Simulation summary

monoclinic Al1 In3 N3 P1 [Cm]
functional: HSE06
calculated minimum direct energy gap: 1.064 eV

MgCd3SSe3 [R3m], +1% biaxial strain in the (0001) plane
functional: DD-RSH-CAM
calculated minimum direct energy gap: 2.336 eV

triclinic F10 Hg1 In2 Mg1 [P-1]
functional: DD-r2SCANH
calculated minimum direct energy gap: 7.450 eV

trigonal B2 Ga1 N1 P2 [P3m1]
functional: B3LYP
calculated minimum direct energy gap: 2.549 eV

B2NP [P-4m2]
functional: vdW-DF3-opt2
calculated minimum direct energy gap: 1.278 eV

orthorhombic Au1 La1 Te2 [Pnnm]
functional: HSE06
calculated minimum direct energy gap: 2.171 eV

rhombohedral Ca1 Cd1 Se2 [R-3m]
functional: DD-PBE0
calculated minimum direct energy gap: 2.433 eV

Ge5SiN8 [R-3m]
functional: B3PW91
calculated minimum direct energy gap: 3.848 eV